First-principles data

ζ′-SnAu5, Sn-site Pb (Pb_Sn), site fraction 1/4 by HSE06 => ΔE_sub 0.39 eV
(0001) hexagonal InCa3N3 surface [No. 176], d_slab = 12.5 Å by HSE06 => calculated E_g 1.60 eV
Lu4Hf3O12 [P-1], (100) surface, 12.0 Å film by r2SCAN => calculated E_g 4.12 eV
trigonal Ga2In4Te3Se3 [No. 156], neutral vacancy on the Se sublattice (V_Se) (site 1 of 3), cell size N_atoms = 36 by HSE06+D3(BJ) => calculated widest gap in the density of states around E_F 0.572 eV, calculated highest occupied to lowest unoccupied eigenvalue gap 0.572 eV
Nb2Ru7Al5 [P2/m], neutral Ru vacancy (site 1 of 4), 28-atom cell, from the pure elements by MACE-MPA-0 (machine-learned potential) => formation enthalpy 1.90 eV
monoclinic Al2GaTe3 [No. 12] by r²SCAN+D3(BJ) => a 17.98 Å, b 4.084 Å, lattice constant c 10.67 Å
monoclinic InSbSTe2 [No. 6], 2D form, 1 layer thick by MS-PBEl (remark: doubtful) => ionization potential (IP) 5.32 eV
(010) orthorhombic Mo3Nb2Ti surface [No. 35], d_slab = 9.0 Å by r2SCAN => workfunction 4.55 eV
monoclinic Sn2Ge3 [No. 5], Sn-site In (In_Sn) (next to 2 Ge and 2 Sn), site fraction 1/12 by PBEsol => density of states N(E) averaged over approximately E_F ± 0.4 eV 0.166 states/eV per atom
(11-20) rhombohedral CdMgSTe surface [No. 160], d_slab = 8.6 Å by PBEsol => ionization potential (IP) 5.58 eV
tetragonal AmOCl [No. 129], Cl-site Br (Br_Cl), site fraction 1/8 by PBEsol => ΔE_sub 0.48 eV
tetragonal AuAgRh2Ba4N2 [No. 139] by optB88-vdW => bulk modulus 61 GPa
(10-10) rhombohedral Sn2Pb2S3Se surface [No. 166], d_slab = 6.0 Å by r2SCAN => ionization potential (IP) 4.32 eV
LaRh2Si2N [I4/mmm], (100) surface, 4.0 Å film by HSE06 => calculated E_g 0.00 eV
Ca2MgIn6, (10-10) film, about 11 Å thick (on the ordered crystal's own axes), with Ga for the outermost In by optB88-vdW => density of states N(E) averaged over approximately E_F ± 0.2 eV 0.394 states/eV per atom
Ge2Bi3SbTe8 [Pm] by MACE-MPA-0 (machine-learned potential) (remark: doubtful: it includes the strain energy of another functional's geometry) => enthalpy of mixing ΔH_mix from the R-3m end members GeBi2Te4 and GeSb2Te4 1.384 meV/atom
tetragonal AlFeO4 [No. 109] by HSE06 (remark: not the ground state) => magnetic moment per atom 0.50 μ_B/atom
(100) tetragonal Ag3Au4Pd surface [No. 139], d_slab = 10.1 Å by BEEF-vdW => workfunction 4.95 eV
rhombohedral Bi2AsSe [No. 166] by PBEsol => density of states N(E) averaged over approximately E_F ± 0.4 eV 0.487 states/eV per atom
rhombohedral Zn [No. 166] by HLE17 => density of states N(E) averaged over approximately E_F ± 0.4 eV 0.271 states/eV per atom
Na2AcBiSe4 [P2/m], Ba substituting for Ac, 1 in 4 by PBEsol => ΔE_sub 1.99 eV
(10-10) hexagonal PtSc6Te2 surface [No. 189], d_slab = 6.7 Å by HSE12 => density of states N(E) averaged over approximately E_F ± 0.2 eV 0.565 states/eV per atom
(001) monoclinic AlBa2LiS4 surface [No. 11], d_slab = 15.6 Å by PET-OMat-S (machine-learned potential) => surface energy 0.44 J/m²
hexagonal VC [No. 187] by r²SCAN-L => density of states N(E) averaged over approximately E_F ± 0.4 eV 0.535 states/eV per atom, spin polarisation of the electronic states near the Fermi level 2.91 %, maximum site-projected spin moment 0.708 μ_B